Relaxed structures from a DFT study of Li on Ga's site next to Si on Ga's site in Ga2O3 (C2/m)

They can include metastable forms and reference structures, such as a clean host or a free molecule. Learned potentials proposed many of the starting structures, and made any amorphous part.

A periodic cell (Ga66LiO102Si, charge +1, net moment 2 μB), relaxed in HSE06:
170
Lattice="-3.3664 -4.563 -11.2802 -1.3865 -12.168 5.6401 -10.8923 6.084 -5.6401" pbc="T T T"
Ga -13.581 1.523 -15.266
O -13.107 -4.56 -13.474
O -13.095 -1.515 -13.494
O -13.124 1.514 -13.498
Ga -10.194 -3.018 -12.953
Ga -10.231 0.038 -12.948
O -9.232 -4.547 -12.609
O -9.239 -1.477 -12.645
Ga -13.443 -6.081 -12.323
Ga -13.449 -3.025 -12.344
Ga -13.441 0.003 -12.335
O -11.548 -3.037 -11.654
O -11.541 -6.085 -11.642
O -5.429 -4.555 -11.625
O -11.55 0.004 -11.641
O -13.569 -7.599 -10.855
O -7.475 -6.083 -10.908
O -13.593 -4.591 -10.889
O -7.487 -3.04 -10.901
O -13.592 -1.527 -10.915
Ga -11.686 -7.651 -10.265
Ga -11.704 -4.513 -10.313
Ga -11.712 -10.671 -10.225
Ga -5.58 -6.084 -10.233
Ga -5.599 -3.041 -10.221
Ga -11.712 -1.51 -10.226
Ga -11.694 1.508 -10.24
O -9.811 -7.605 -9.887
O -3.665 -6.083 -9.919
O -9.802 -1.53 -9.906
O -9.791 1.512 -9.946
O -9.837 -4.586 -9.824
Ga -8.799 -9.131 -9.616
Ga -8.799 -6.094 -9.606
Ga -8.823 -3.051 -9.605
Ga -8.812 -0.008 -9.617
O -12.061 -12.166 -9.079
O -5.91 -7.605 -9.079
O -5.924 -4.568 -9.062
O -12.032 -3.055 -9.078
O -5.919 -1.514 -9.071
O -12.046 0.003 -9.07
O -11.986 3.063 -9.137
O -11.949 -6.08 -9.049
O -11.989 -9.13 -8.915
O -8.309 -9.138 -7.853
O -8.407 -12.141 -7.842
O -8.407 -6.099 -7.821
O -8.385 -3.071 -7.826
O -8.366 -0.013 -7.844
Ga -5.461 -13.687 -7.297
Ga -5.444 -10.649 -7.298
Si -11.549 -9.113 -7.312
Ga -5.465 -7.609 -7.297
Ga -5.422 -4.562 -7.3
Ga -11.651 -3.035 -7.298
Ga -5.435 -1.515 -7.296
Ga -11.587 -0.001 -7.29
Ga -11.59 3.05 -7.329
O -10.692 -10.521 -7.069
Li -11.632 -6.232 -7.104
O -4.458 -12.174 -6.998
O -4.461 -9.124 -7.007
O -10.633 -7.829 -7.022
O -4.458 -6.095 -7.005
O -4.447 -3.038 -7.022
O -10.618 -1.538 -7.007
O -10.605 1.527 -7.026
O -10.6 4.567 -6.999
O -10.616 -4.574 -6.894
Ga -8.708 -13.673 -6.684
Ga -8.67 -10.627 -6.683
Ga -8.741 -7.637 -6.685
Ga -2.52 -3.031 -6.717
Ga -8.696 -1.53 -6.676
Ga -8.689 1.516 -6.694
Ga -8.615 -4.581 -6.644
O -12.809 -9.159 -6.22
O -6.818 -13.683 -6.01
O -6.79 -10.653 -6.004
O -6.807 -7.609 -6.003
O -6.767 -4.573 -5.995
O -6.793 -1.526 -6.008
O -6.797 1.514 -6.012
O -13.012 -6.075 -5.89
O -8.871 -12.147 -5.29
O -8.846 -9.147 -5.274
O -8.842 -6.099 -5.282
O -2.668 -4.541 -5.287
O -8.826 -3.046 -5.261
O -2.691 -1.595 -5.278
O -8.851 -0.004 -5.277
O -8.849 3.045 -5.283
Ga -6.968 -12.164 -4.597
Ga -6.957 -9.127 -4.592
Ga -13.095 -7.511 -4.579
Ga -6.94 -6.099 -4.592
Ga -6.941 -3.042 -4.578
Ga -6.953 -0.006 -4.605
Ga -6.968 3.034 -4.603
O -11.139 -4.548 -4.422
O -5.064 -15.211 -4.282
O -5.055 -12.165 -4.282
O -5.043 -9.119 -4.276
O -11.178 -7.59 -4.269
O -5.024 -6.08 -4.272
O -5.037 -3.051 -4.267
O -11.174 -1.52 -4.261
O -5.04 -0.011 -4.265
O -11.181 1.523 -4.271
Ga -4.091 -13.69 -3.98
Ga -4.077 -10.643 -3.972
Ga -10.211 -9.124 -3.994
Ga -4.048 -7.606 -3.976
Ga -10.186 -6.078 -3.993
Ga -4.03 -4.561 -3.991
Ga -10.179 -3.031 -3.973
Ga -4.042 -1.53 -3.992
Ga -10.192 0.005 -3.977
Ga -10.198 3.047 -3.99
O -7.289 -10.65 -3.433
O -7.297 -7.606 -3.435
O -7.296 -4.572 -3.428
O -7.292 -1.519 -3.432
O -7.291 1.517 -3.441
O -3.586 -13.674 -2.225
O -3.584 -10.641 -2.211
O -9.747 -9.131 -2.218
O -3.594 -7.608 -2.201
O -9.753 -6.069 -2.208
O -3.589 -4.561 -2.21
O -9.745 -3.054 -2.187
O -3.613 -1.517 -2.204
O -3.64 1.537 -2.196
Ga -6.824 -10.659 -1.658
Ga -6.84 -7.606 -1.662
Ga -6.829 -4.567 -1.656
Ga -6.826 -1.513 -1.663
O -5.82 -12.171 -1.363
O -5.857 -9.124 -1.375
O -5.85 -6.087 -1.363
O -11.981 -4.55 -1.355
O -5.856 -3.042 -1.354
Ga -10.074 -7.614 -1.064
Ga -3.932 -3.043 -1.051
Ga -3.881 -12.162 -1.042
Ga -3.955 -9.127 -1.035
Ga -3.93 -6.085 -1.048
Ga -10.082 -4.571 -1.031
Ga -3.942 0.006 -1.049
O -2.064 -9.113 -0.36
O -8.195 -7.597 -0.372
O -2.043 -6.081 -0.359
O -2.043 -3.035 -0.383
O -8.176 -4.568 -0.32
O -4.137 -10.602 0.37
O -4.102 -7.592 0.372
O -10.224 -6.052 0.388
O -4.098 -4.557 0.362
Ga -2.238 -10.669 1.028
Ga -2.203 -4.565 1.044
Ga -2.204 -7.608 1.052
O -6.452 -9.114 1.372
O -6.446 -6.073 1.374
Ga -5.466 -10.639 1.662
Ga -5.455 -7.599 1.651
O -2.516 -9.137 2.202
O -2.533 -6.087 2.208
O -2.562 -12.135 2.275
Ga -2.084 -12.159 4.028

A periodic cell (Ga66LiO102Si, net moment 1 μB), relaxed in HSE06:
170
Lattice="-3.3664 -4.563 -11.2802 -1.3865 -12.168 5.6401 -10.8923 6.084 -5.6401" pbc="T T T"
Ga -13.587 1.52 -15.262
O -13.106 -4.558 -13.495
O -13.101 -1.523 -13.488
O -13.135 1.505 -13.492
Ga -10.212 -3.022 -12.931
Ga -10.228 0.035 -12.947
O -9.221 -4.545 -12.636
O -9.236 -1.481 -12.645
Ga -13.423 -6.082 -12.332
Ga -13.437 -3.047 -12.322
Ga -13.446 -0.01 -12.328
O -11.557 -6.083 -11.686
O -5.427 -4.558 -11.628
O -11.552 -3.033 -11.634
O -11.548 0.006 -11.643
O -13.596 -7.635 -10.901
O -7.481 -6.084 -10.907
O -13.616 -4.551 -10.934
O -7.47 -3.028 -10.909
O -13.598 -1.515 -10.911
Ga -11.713 -10.641 -10.222
Ga -11.72 -7.555 -10.153
Ga -5.591 -6.085 -10.234
Ga -11.738 -4.616 -10.188
Ga -5.587 -3.038 -10.225
Ga -11.706 -1.542 -10.236
Ga -11.694 1.496 -10.239
O -9.793 -7.627 -9.916
O -3.673 -6.087 -9.915
O -9.806 -4.558 -9.868
O -9.793 -1.525 -9.903
O -9.787 1.513 -9.94
Ga -8.796 -9.132 -9.617
Ga -8.842 -6.093 -9.609
Ga -8.81 -3.047 -9.614
Ga -8.806 -0.006 -9.617
O -12.055 -12.156 -9.078
O -5.914 -7.609 -9.081
O -12.045 -6.079 -9.094
O -5.925 -4.565 -9.065
O -12.045 -3.053 -9.064
O -5.914 -1.511 -9.072
O -12.039 -0.012 -9.076
O -11.984 3.056 -9.14
O -12.001 -9.139 -8.893
O -8.404 -12.143 -7.839
O -8.307 -9.142 -7.849
O -8.41 -6.101 -7.825
O -8.376 -3.068 -7.829
O -8.362 -0.009 -7.843
Ga -5.45 -13.691 -7.301
Ga -5.434 -10.651 -7.299
Si -11.549 -9.116 -7.298
Ga -5.472 -7.613 -7.298
Li -11.687 -6.224 -7.28
Ga -5.434 -4.567 -7.3
Ga -11.649 -3.042 -7.293
Ga -5.432 -1.514 -7.296
Ga -11.586 -0.009 -7.297
Ga -11.593 3.046 -7.333
O -10.69 -10.524 -7.055
O -4.451 -12.176 -7.011
O -4.462 -9.121 -7.018
O -10.636 -7.834 -7.01
O -4.468 -6.097 -7.005
O -4.461 -3.046 -7.014
O -10.612 -1.542 -7.006
O -10.606 1.523 -7.03
O -10.604 4.561 -6.998
O -10.62 -4.583 -6.902
Ga -8.703 -13.676 -6.682
Ga -8.667 -10.627 -6.679
Ga -8.752 -7.634 -6.688
Ga -8.625 -4.584 -6.653
Ga -2.534 -3.042 -6.711
Ga -8.69 -1.531 -6.68
Ga -8.689 1.518 -6.689
O -12.811 -9.161 -6.205
O -6.807 -13.677 -6.012
O -6.783 -10.654 -6.004
O -6.812 -7.61 -6.001
O -6.776 -4.576 -5.993
O -6.792 -1.523 -6.011
O -6.796 1.516 -6.008
O -13.01 -6.08 -5.909
O -8.863 -12.145 -5.288
O -8.842 -9.15 -5.268
O -8.845 -6.099 -5.276
O -2.674 -4.546 -5.282
O -8.828 -3.047 -5.267
O -2.693 -1.604 -5.276
O -8.851 -0.001 -5.281
O -8.852 3.043 -5.275
Ga -6.952 -12.163 -4.597
Ga -6.951 -9.125 -4.591
Ga -13.09 -7.521 -4.602
Ga -6.949 -6.095 -4.585
Ga -6.946 -3.042 -4.574
Ga -6.952 0 -4.6
Ga -6.969 3.042 -4.595
O -11.145 -4.55 -4.426
O -5.061 -15.208 -4.278
O -5.042 -12.164 -4.278
O -5.042 -9.122 -4.272
O -11.178 -7.594 -4.26
O -5.031 -6.079 -4.27
O -5.039 -3.049 -4.269
O -11.177 -1.52 -4.274
O -5.037 -0.011 -4.268
O -11.184 1.524 -4.283
Ga -4.064 -13.686 -3.987
Ga -4.049 -10.646 -3.981
Ga -10.207 -9.124 -3.987
Ga -4.053 -7.605 -3.975
Ga -10.194 -6.076 -3.991
Ga -4.037 -4.561 -3.988
Ga -10.185 -3.033 -3.982
Ga -4.04 -1.531 -3.991
Ga -10.196 0.005 -3.986
Ga -10.203 3.045 -3.981
O -7.286 -10.65 -3.431
O -7.298 -7.605 -3.432
O -7.296 -4.569 -3.418
O -7.289 -1.516 -3.441
O -7.287 1.522 -3.433
O -3.622 -13.697 -2.217
O -3.618 -10.624 -2.205
O -9.748 -9.128 -2.21
O -3.607 -7.602 -2.197
O -9.757 -6.065 -2.204
O -3.586 -4.559 -2.211
O -9.745 -3.058 -2.207
O -3.604 -1.517 -2.206
O -3.626 1.537 -2.196
Ga -6.82 -10.657 -1.655
Ga -6.848 -7.596 -1.656
Ga -6.834 -1.508 -1.664
Ga -6.853 -4.554 -1.63
O -5.822 -12.17 -1.358
O -5.868 -9.115 -1.365
O -5.858 -6.076 -1.36
O -11.983 -4.56 -1.367
O -5.852 -3.037 -1.375
Ga -3.87 -12.165 -1.065
Ga -10.077 -7.604 -1.054
Ga -3.964 -9.123 -1.033
Ga -3.936 -6.079 -1.048
Ga -10.075 -4.555 -1.015
Ga -3.939 -3.039 -1.049
Ga -3.944 0.005 -1.047
O -2.067 -9.112 -0.36
O -8.199 -7.596 -0.367
O -2.042 -6.086 -0.365
O -2.045 -3.037 -0.386
O -8.184 -4.565 -0.296
O -4.137 -10.6 0.373
O -4.105 -7.592 0.374
O -10.233 -6.068 0.393
O -4.093 -4.566 0.359
Ga -2.238 -10.678 1.016
Ga -2.206 -7.612 1.05
Ga -2.204 -4.567 1.04
O -6.451 -9.116 1.377
O -6.443 -6.077 1.382
Ga -5.463 -10.641 1.665
Ga -5.457 -7.601 1.655
O -2.515 -9.141 2.199
O -2.532 -6.09 2.206
O -2.559 -12.146 2.262
Ga -2.086 -12.164 4.017

A periodic cell (Ga66LiO102Si, charge -1), relaxed in HSE06:
170
Lattice="-3.3664 -4.563 -11.2802 -1.3865 -12.168 5.6401 -10.8923 6.084 -5.6401" pbc="T T T"
Ga -13.559 1.521 -15.268
O -13.101 -4.57 -13.471
O -13.097 -1.524 -13.488
O -13.098 1.519 -13.491
Ga -10.212 -3.027 -12.942
Ga -10.203 0.037 -12.939
O -9.223 -4.551 -12.654
O -9.236 -1.503 -12.648
Ga -13.452 -6.088 -12.312
Ga -13.461 -3.037 -12.329
Ga -13.454 -0.004 -12.332
O -5.401 -4.556 -11.67
O -11.55 -6.086 -11.599
O -11.564 -3.042 -11.649
O -11.559 0 -11.645
O -13.583 -7.589 -10.898
O -7.458 -6.078 -10.928
O -13.601 -4.579 -10.894
O -7.473 -3.054 -10.908
O -13.612 -1.526 -10.916
Ga -11.71 -10.651 -10.239
Ga -11.692 -7.622 -10.236
Ga -5.571 -6.08 -10.228
Ga -11.717 -4.553 -10.239
Ga -5.565 -3.03 -10.248
Ga -11.721 -1.526 -10.24
Ga -11.715 1.498 -10.231
O -9.8 -7.6 -9.909
O -3.647 -6.082 -9.928
O -9.824 -4.579 -9.93
O -9.812 -1.541 -9.907
O -9.819 1.496 -9.892
Ga -8.799 -9.13 -9.591
Ga -8.79 -6.084 -9.589
Ga -8.825 -3.067 -9.615
Ga -8.815 -0.02 -9.62
O -12.049 -12.166 -9.076
O -12.055 -9.122 -9.086
O -5.879 -7.598 -9.074
O -5.86 -4.543 -9.095
O -12.058 -3.052 -9.077
O -5.901 -1.523 -9.072
O -12.063 -0.019 -9.071
O -12.053 3.022 -9.066
O -12.051 -6.063 -8.936
O -8.275 -9.189 -7.889
O -8.222 -5.994 -7.903
O -8.381 -12.163 -7.829
O -8.43 -3.072 -7.826
O -8.379 -0.028 -7.835
Ga -5.456 -13.685 -7.291
Ga -5.466 -10.642 -7.295
Ga -11.589 -9.057 -7.308
Ga -5.511 -7.602 -7.269
Si -11.618 -6.087 -7.338
Ga -5.442 -4.563 -7.309
Ga -11.611 -3.09 -7.306
Ga -5.446 -1.522 -7.298
Ga -11.597 -0.032 -7.298
Ga -11.588 3.021 -7.291
O -10.777 -7.432 -7.091
O -10.728 -4.722 -7.074
O -4.464 -12.168 -7.008
O -10.628 -10.594 -7.014
O -4.469 -9.124 -7.02
O -4.46 -6.088 -7.029
O -4.445 -3.036 -7.014
O -10.63 -1.569 -7.001
O -10.614 1.493 -7.003
O -10.61 4.554 -7.029
Li -8.609 -7.582 -6.77
Ga -8.704 -13.668 -6.673
Ga -8.684 -10.563 -6.701
Ga -8.638 -4.657 -6.694
Ga -2.54 -3.046 -6.692
Ga -8.704 -1.553 -6.67
Ga -8.694 1.503 -6.684
O -12.846 -6.046 -6.204
O -6.799 -13.701 -6.003
O -6.781 -10.683 -5.993
O -12.935 -9.119 -5.999
O -6.754 -4.516 -6
O -6.794 -1.518 -6.005
O -6.799 1.513 -6.005
O -6.717 -7.597 -5.904
O -8.858 -12.209 -5.262
O -2.709 -4.557 -5.277
O -8.854 -3.027 -5.277
O -2.66 -1.482 -5.281
O -8.854 -0.007 -5.267
O -8.854 3.036 -5.275
O -8.841 -9.254 -5.228
O -8.827 -5.938 -5.231
Ga -6.975 -12.15 -4.594
Ga -7.002 -9.09 -4.627
Ga -13.066 -7.656 -4.584
Ga -6.982 -6.11 -4.618
Ga -6.946 -3.051 -4.6
Ga -6.955 -0.006 -4.595
Ga -6.961 3.041 -4.597
O -5.029 -15.208 -4.29
O -5.046 -12.176 -4.268
O -11.165 -7.623 -4.299
O -11.189 -4.553 -4.291
O -5.016 -3.014 -4.276
O -11.182 -1.527 -4.261
O -5.032 0.008 -4.274
O -11.18 1.515 -4.27
O -5.058 -9.123 -4.248
O -5.042 -6.067 -4.246
Ga -4.057 -13.688 -3.985
Ga -4.087 -10.64 -3.983
Ga -10.174 -9.158 -3.996
Ga -4.08 -7.599 -3.984
Ga -10.179 -6.084 -4.02
Ga -4.06 -4.552 -3.977
Ga -10.181 -3.045 -3.98
Ga -4.027 -1.502 -3.988
Ga -10.198 -0.005 -3.969
Ga -10.201 3.039 -3.979
O -7.271 -10.649 -3.423
O -7.337 -7.6 -3.404
O -7.251 -4.549 -3.429
O -7.288 -1.521 -3.426
O -7.294 1.52 -3.439
O -3.6 -13.694 -2.212
O -3.623 -10.633 -2.208
O -9.768 -9.146 -2.2
O -3.6 -7.6 -2.203
O -9.769 -6.092 -2.22
O -3.594 -4.55 -2.202
O -9.738 -3.041 -2.197
O -3.582 -1.507 -2.21
O -3.605 1.531 -2.201
Ga -6.832 -10.647 -1.658
Ga -6.839 -7.603 -1.656
Ga -6.818 -4.56 -1.661
Ga -6.838 -1.515 -1.645
O -5.844 -12.17 -1.357
O -5.843 -6.086 -1.361
O -11.988 -4.562 -1.387
O -5.845 -3.029 -1.359
O -5.852 -9.124 -1.342
Ga -3.929 -12.163 -1.072
Ga -10.078 -7.616 -1.064
Ga -10.068 -4.577 -1.061
Ga -3.944 -9.112 -1.048
Ga -3.935 -6.073 -1.042
Ga -3.93 -3.031 -1.038
Ga -3.936 0.006 -1.04
O -2.047 -9.132 -0.361
O -8.194 -7.612 -0.367
O -2.047 -6.093 -0.363
O -8.183 -4.563 -0.379
O -2.038 -3.042 -0.36
O -4.065 -10.672 0.367
O -4.097 -7.611 0.375
O -10.234 -6.081 0.355
O -4.095 -4.558 0.359
Ga -2.192 -10.611 1.048
Ga -2.205 -7.595 1.05
Ga -2.214 -4.556 1.063
O -6.442 -6.084 1.34
O -6.427 -9.124 1.369
Ga -5.432 -10.638 1.659
Ga -5.449 -7.591 1.675
O -2.487 -12.175 2.146
O -2.55 -9.117 2.212
O -2.518 -6.09 2.202
Ga -2.079 -12.171 3.952

A periodic cell (Ga66LiO102Si, charge +1, net moment 2 μB), relaxed in DD-r2SCAN (26.5% exact exchange):
170
Lattice="-3.3153 -4.5262 -11.2031 -1.3831 -12.0698 5.6015 -10.7797 6.0349 -5.6015" pbc="T T T"
Ga -13.421 1.509 -15.163
O -12.951 -4.525 -13.383
O -12.939 -1.504 -13.404
O -12.967 1.501 -13.407
Ga -10.079 -2.995 -12.867
Ga -10.112 0.036 -12.86
O -9.126 -1.468 -12.562
O -9.121 -4.513 -12.526
Ga -13.299 -3.002 -12.26
Ga -13.29 0.002 -12.252
Ga -13.292 -6.034 -12.237
O -11.408 -6.037 -11.556
O -11.416 -3.012 -11.575
O -11.416 0.004 -11.56
O -5.355 -4.52 -11.544
O -13.423 -7.539 -10.783
O -7.388 -6.035 -10.84
O -13.448 -4.555 -10.82
O -7.399 -3.017 -10.832
O -13.447 -1.514 -10.847
Ga -11.583 -10.586 -10.156
Ga -11.558 -7.592 -10.195
Ga -5.51 -6.037 -10.166
Ga -11.575 -4.476 -10.246
Ga -5.53 -3.017 -10.154
Ga -11.584 -1.495 -10.163
Ga -11.567 1.497 -10.172
O -9.682 1.5 -9.875
O -9.701 -7.545 -9.816
O -3.615 -6.035 -9.849
O -9.694 -1.518 -9.837
O -9.73 -4.549 -9.748
Ga -8.691 -9.057 -9.55
Ga -8.707 -0.009 -9.551
Ga -8.693 -6.045 -9.542
Ga -8.717 -3.027 -9.541
O -11.865 3.038 -9.074
O -11.935 -12.07 -9.016
O -5.847 -7.545 -9.018
O -11.834 -6.032 -8.985
O -5.86 -4.532 -9.001
O -11.916 -3.028 -9.025
O -5.856 -1.503 -9.009
O -11.923 0.003 -9.009
O -11.866 -9.058 -8.855
O -8.306 -12.044 -7.789
O -8.21 -9.064 -7.799
O -8.297 -6.05 -7.771
O -8.28 -3.046 -7.776
O -8.267 -0.015 -7.79
Si -11.428 -9.038 -7.261
Ga -5.36 -4.526 -7.252
Ga -11.546 -3.003 -7.26
Ga -11.472 3.025 -7.281
Ga -5.402 -13.578 -7.248
Ga -5.385 -10.565 -7.249
Ga -5.406 -7.548 -7.249
Ga -5.376 -1.503 -7.247
Ga -11.469 0 -7.243
Li -11.518 -6.187 -7.066
O -4.402 -12.077 -6.953
O -10.574 -10.437 -7.02
O -4.406 -9.052 -6.963
O -10.515 -7.762 -6.978
O -4.401 -6.047 -6.962
O -4.389 -3.013 -6.978
O -10.505 -1.529 -6.966
O -10.49 1.515 -6.981
O -10.484 4.529 -6.954
O -10.5 -4.539 -6.898
Ga -2.483 -3.007 -6.672
Ga -8.611 -13.565 -6.639
Ga -8.578 -10.541 -6.637
Ga -8.641 -7.572 -6.639
Ga -8.511 -4.545 -6.603
Ga -8.602 -1.52 -6.631
Ga -8.592 1.503 -6.648
O -12.675 -9.084 -6.168
O -6.741 -13.574 -5.966
O -6.714 -10.568 -5.96
O -6.73 -7.546 -5.959
O -6.685 -4.536 -5.951
O -6.716 -1.516 -5.964
O -6.719 1.499 -5.967
O -12.869 -6.026 -5.849
O -8.781 -12.049 -5.259
O -8.756 -6.044 -5.253
O -2.636 -4.504 -5.256
O -8.757 3.019 -5.251
O -8.755 -9.073 -5.242
O -8.741 -3.029 -5.234
O -2.656 -1.581 -5.248
O -8.761 -0.007 -5.246
Ga -6.897 -12.067 -4.567
Ga -6.886 -9.054 -4.562
Ga -12.961 -7.454 -4.552
Ga -6.868 -6.05 -4.561
Ga -6.881 -0.008 -4.575
Ga -6.893 3.008 -4.573
Ga -6.87 -3.018 -4.549
O -11.036 -4.513 -4.359
O -5.003 -12.067 -4.251
O -5.012 -15.089 -4.249
O -4.991 -9.045 -4.245
O -11.065 -7.532 -4.236
O -4.971 -6.032 -4.24
O -4.983 -3.026 -4.236
O -11.062 -1.51 -4.229
O -4.986 -0.012 -4.235
O -11.069 1.509 -4.24
Ga -4.042 -13.58 -3.954
Ga -10.099 -9.051 -3.963
Ga -10.081 -6.027 -3.963
Ga -3.979 -4.524 -3.966
Ga -3.989 -1.519 -3.966
Ga -10.089 3.021 -3.964
Ga -4.028 -10.557 -3.948
Ga -3.997 -7.545 -3.949
Ga -10.074 -3.011 -3.942
Ga -10.083 0.003 -3.949
O -7.223 -10.565 -3.409
O -7.232 -7.544 -3.412
O -7.228 -4.536 -3.406
O -7.227 -1.509 -3.409
O -7.223 1.503 -3.419
O -3.539 -13.564 -2.213
O -3.537 -10.554 -2.199
O -9.639 -9.059 -2.202
O -3.544 -7.55 -2.187
O -9.644 -6.023 -2.191
O -3.543 -4.526 -2.197
O -9.636 -3.029 -2.17
O -3.567 -1.507 -2.191
O -3.593 1.523 -2.182
Ga -6.778 -7.546 -1.652
Ga -6.764 -1.503 -1.653
Ga -6.76 -10.575 -1.647
Ga -6.768 -4.532 -1.646
O -5.759 -12.074 -1.358
O -5.796 -9.052 -1.371
O -5.79 -6.039 -1.358
O -11.864 -4.514 -1.345
O -5.797 -3.02 -1.349
Ga -9.974 -7.553 -1.055
Ga -3.837 -12.064 -1.036
Ga -3.913 -9.056 -1.027
Ga -3.888 -6.037 -1.042
Ga -9.982 -4.535 -1.025
Ga -3.892 -3.02 -1.045
Ga -3.9 0.004 -1.044
O -2.037 -9.043 -0.353
O -8.112 -7.538 -0.365
O -2.019 -6.034 -0.354
O -2.019 -3.011 -0.378
O -8.095 -4.534 -0.315
O -4.096 -10.52 0.362
O -4.065 -7.532 0.363
O -10.129 -6.005 0.382
O -4.061 -4.522 0.354
Ga -2.21 -10.584 1.025
Ga -2.185 -7.547 1.045
Ga -2.184 -4.529 1.035
O -6.392 -9.043 1.363
O -6.386 -6.025 1.367
Ga -5.408 -10.556 1.649
Ga -5.399 -7.54 1.639
O -2.511 -9.062 2.188
O -2.521 -6.039 2.192
O -2.553 -12.042 2.258
Ga -2.075 -12.061 3.998

A periodic cell (Ga66LiO102Si, net moment 1 μB), relaxed in DD-r2SCAN (26.5% exact exchange):
170
Lattice="-3.3153 -4.5262 -11.2031 -1.3831 -12.0698 5.6015 -10.7797 6.0349 -5.6015" pbc="T T T"
Ga -13.428 1.507 -15.159
O -12.95 -4.522 -13.404
O -12.944 -1.511 -13.397
O -12.978 1.492 -13.4
Ga -10.109 0.033 -12.859
Ga -10.096 -3 -12.844
O -9.109 -4.511 -12.552
O -9.123 -1.472 -12.561
Ga -13.274 -6.034 -12.247
Ga -13.287 -3.023 -12.24
Ga -13.295 -0.01 -12.244
O -11.422 -6.034 -11.6
O -11.419 -3.01 -11.553
O -11.414 0.005 -11.561
O -5.352 -4.522 -11.546
O -13.472 -4.514 -10.866
O -13.451 -7.576 -10.831
O -7.393 -6.035 -10.837
O -7.382 -3.005 -10.838
O -13.453 -1.502 -10.842
Ga -11.585 -10.556 -10.152
Ga -5.521 -6.037 -10.165
Ga -5.517 -3.014 -10.156
Ga -11.578 -1.527 -10.171
Ga -11.566 1.486 -10.17
Ga -11.593 -7.496 -10.086
Ga -11.611 -4.578 -10.124
O -9.678 1.501 -9.869
O -9.685 -7.566 -9.845
O -3.623 -6.039 -9.845
O -9.701 -4.521 -9.793
O -9.685 -1.513 -9.833
Ga -8.689 -9.058 -9.551
Ga -8.7 -0.006 -9.551
Ga -8.736 -6.044 -9.545
Ga -8.705 -3.022 -9.549
O -11.863 3.03 -9.076
O -11.929 -12.06 -9.015
O -5.85 -7.548 -9.019
O -11.932 -6.031 -9.037
O -5.859 -4.528 -9.004
O -11.929 -3.026 -9.01
O -5.85 -1.499 -9.01
O -11.915 -0.011 -9.014
O -11.879 -9.067 -8.833
O -8.303 -12.045 -7.786
O -8.209 -9.066 -7.795
O -8.301 -6.051 -7.775
O -8.272 -3.044 -7.778
O -8.262 -0.011 -7.789
Ga -5.39 -13.582 -7.252
Ga -5.371 -4.531 -7.252
Ga -11.543 -3.012 -7.254
Ga -11.475 3.021 -7.283
Ga -5.375 -10.566 -7.249
Si -11.429 -9.039 -7.248
Ga -5.412 -7.552 -7.249
Li -11.574 -6.179 -7.24
Ga -5.371 -1.502 -7.247
Ga -11.467 -0.008 -7.248
O -4.394 -12.079 -6.966
O -10.572 -10.439 -7.007
O -4.406 -9.048 -6.973
O -10.518 -7.765 -6.965
O -4.41 -6.049 -6.961
O -4.403 -3.022 -6.968
O -10.5 -1.533 -6.964
O -10.491 1.51 -6.984
O -10.489 4.523 -6.953
O -10.504 -4.548 -6.897
Ga -2.497 -3.017 -6.664
Ga -8.606 -13.568 -6.637
Ga -8.575 -10.541 -6.633
Ga -8.651 -7.568 -6.641
Ga -8.52 -4.548 -6.61
Ga -8.596 -1.521 -6.634
Ga -8.592 1.505 -6.642
O -12.678 -9.086 -6.154
O -6.729 -13.568 -5.967
O -6.707 -10.569 -5.96
O -6.734 -7.547 -5.957
O -6.715 -1.514 -5.966
O -6.717 1.502 -5.963
O -12.866 -6.031 -5.868
O -6.694 -4.539 -5.948
O -8.772 -12.047 -5.256
O -2.641 -4.51 -5.251
O -8.75 -9.076 -5.235
O -8.757 -6.044 -5.247
O -8.742 -3.029 -5.238
O -2.657 -1.59 -5.245
O -8.76 -0.004 -5.25
O -8.76 3.017 -5.242
Ga -6.88 -12.065 -4.567
Ga -6.879 -9.053 -4.56
Ga -12.955 -7.464 -4.574
Ga -6.876 -6.047 -4.553
Ga -6.879 -0.002 -4.57
Ga -6.894 3.016 -4.564
Ga -6.873 -3.018 -4.545
O -11.04 -4.514 -4.367
O -11.072 1.51 -4.252
O -5.007 -15.085 -4.245
O -4.988 -12.066 -4.247
O -4.988 -9.049 -4.241
O -11.064 -7.535 -4.227
O -4.977 -6.032 -4.238
O -4.984 -3.025 -4.238
O -11.065 -1.509 -4.243
O -4.983 -0.012 -4.236
Ga -4.013 -13.576 -3.96
Ga -3.997 -10.56 -3.954
Ga -10.095 -9.051 -3.957
Ga -10.088 -6.025 -3.961
Ga -3.986 -4.525 -3.962
Ga -10.079 -3.013 -3.951
Ga -3.987 -1.519 -3.964
Ga -10.087 0.003 -3.958
Ga -10.094 3.019 -3.955
Ga -4 -7.545 -3.948
O -7.219 -10.565 -3.407
O -7.232 -7.544 -3.408
O -7.227 -4.533 -3.396
O -7.222 -1.506 -3.417
O -7.219 1.507 -3.41
O -3.576 -13.588 -2.203
O -3.572 -10.536 -2.191
O -9.64 -9.056 -2.193
O -3.558 -7.543 -2.183
O -9.649 -6.019 -2.187
O -3.539 -4.524 -2.197
O -9.636 -3.033 -2.191
O -3.557 -1.507 -2.192
O -3.578 1.522 -2.182
Ga -6.77 -1.498 -1.654
Ga -6.755 -10.572 -1.644
Ga -6.785 -7.535 -1.646
Ga -6.791 -4.519 -1.62
O -5.76 -12.072 -1.351
O -5.808 -9.042 -1.359
O -5.797 -6.028 -1.354
O -11.866 -4.525 -1.358
O -5.791 -3.014 -1.369
Ga -3.826 -12.066 -1.058
Ga -3.922 -9.051 -1.023
Ga -9.977 -7.543 -1.045
Ga -3.894 -6.031 -1.041
Ga -9.975 -4.519 -1.01
Ga -3.898 -3.016 -1.042
Ga -3.901 0.003 -1.04
O -2.042 -9.041 -0.353
O -8.115 -7.536 -0.359
O -2.018 -6.038 -0.359
O -2.022 -3.013 -0.379
O -8.103 -4.529 -0.291
O -4.096 -10.518 0.366
O -4.068 -7.532 0.367
O -10.137 -6.02 0.388
O -4.056 -4.53 0.352
Ga -2.211 -10.593 1.013
Ga -2.188 -7.551 1.043
Ga -2.185 -4.531 1.031
O -6.391 -9.045 1.37
O -6.384 -6.028 1.376
Ga -5.401 -7.541 1.644
Ga -5.405 -10.557 1.653
O -2.55 -12.053 2.246
O -2.508 -9.066 2.185
O -2.52 -6.041 2.191
Ga -2.077 -12.067 3.988
